Simulation summary

In2GaAl3N6 [P3m1] / HSE03 / calculated smallest direct gap: 3.451 eV